Simulation summary

We ran DFT (PBEsol) on a neutral Pd-on-Au antisite (site 1 of 2) in Mn-Pd-Au compound MnPd12Au3 [P4/mmm] (32-atom cell, from the pure elements) and found that its E_form is 0.3 eV.
We ran r2SCAN+rVV10 on the (010) surface of GeSi5 [P2/c] (10.9 Å film, hydrogen-capped) (remark: doubtful: the cell's symmetry or starting geometry may have kept it from a lower structure) and found that its surface formation energy with respect to the bulk and H2 molecules is 0.684 J/m².
When Hg substituting for Ga in GaS [R-3m] (1 in 14) is calculated with HSE06+D3(BJ) (remark: doubtful: it includes the strain energy of another functional's geometry), the substitution energy is 2.1 eV.
When the (100) surface plane of cobalt zirconium germanide Co2ZrGe2 [I4/mmm] (7.5 Å film) is calculated with DFT (PBEsol), the work function Φ is 4.5 eV.
We ran PET-OMat-S (machine-learned potential) on the Pd-Ag-Cu compound Pd2AgCu3 [P4/mmm] and found that its incompressibility is 135 GPa.
When the (11-20) surface plane of KPF6 [R-3] (3.7 Å film) is calculated with GAM, the electron affinity is 1.5 eV.
When the (110) surface plane of K5H3F2 [C2/m] (14.6 Å film) is calculated with DFT (PBEsol), the surface energy γ is 0.4 J/m².
We ran DFT (r2SCAN) on a neutral Mg vacancy in MgSc2In [Cmcm] (32-atom cell) and found that its avg. 1NN radial relaxation around the defect (+ outward, − inward) is -0.058 angstrom and its largest displacement of a host atom is 0.149 angstrom.